| formula | space group | system | method | isomer shift against Ir metal (Ir) [mm/s] |
|---|---|---|---|---|
| Ba$_6$IrF | R-3, rhombohedral | 193Ir nuclear gamma resonance (NGR) spectrum | r²SCAN | 3.15 |
| Na$_2$PtIr$_2$Se$_6$ | C2/m, monoclinic | 193Ir nuclear gamma resonance (NGR) spectrum | r²SCAN | -0.84 |
| MoRh2Ir | Cmcm | 193Ir Mössbauer spectrum | r²SCAN | 0.96 |
| IrPS | P21/c | 193Ir Mössbauer spectrum | r²SCAN | 0.13 |
| Bi$_3$IrS$_6$ | P2$_1$/m, monoclinic | 193Ir nuclear gamma resonance (NGR) spectrum | r2SCAN+rVV10 | -0.76 |
| Y$_5$Ir$_2$Au | I4/mcm, tetragonal | 193Ir nuclear gamma resonance (NGR) spectrum | r²SCAN | 2.55 |
| Ag$_3$IrF$_7$ | Cm, monoclinic | 193Ir nuclear gamma resonance (NGR) spectrum | r²SCAN | -1.81 |
| Mn$_2$Co$_2$Ir$_2$AlSi | P-4m2, tetragonal | 193Ir nuclear gamma resonance (NGR) spectrum | r²SCAN | 0.43 |
| Y$_3$Rh$_2$IrSn$_3$ | P-62m, hexagonal | 193Ir nuclear gamma resonance (NGR) spectrum | r²SCAN | 0.26 |
| LaScIr$_4$ | F-43m, cubic | 193Ir nuclear gamma resonance (NGR) spectrum | r²SCAN | 1.08 |
| Zr4IrZn | I422 | 193Ir Mössbauer spectrum | r²SCAN | 2.24 |
| BaIr$_6$Ga$_{12}$ | R-3m, rhombohedral | 193Ir nuclear gamma resonance (NGR) spectrum | r²SCAN | -0.13 |
| Na$_3$Tl$_3$IrO$_8$ | R-3m, rhombohedral | 193Ir nuclear gamma resonance (NGR) spectrum | r²SCAN | -0.25 |
| Mn6CoIr | Amm2 | 193Ir Mössbauer spectrum | r²SCAN | 1.03 |
| K2Nd2IrO7 | R-3c | 193Ir Mössbauer spectrum | r²SCAN | 1.08 |
| LaFeIrGe$_2$ | I-4m2, tetragonal | 193Ir nuclear gamma resonance (NGR) spectrum | r²SCAN | -0.27 |